hybrid DFT (HSE06) run on CoTa [Cmcm] finished: K0 = 255 GPa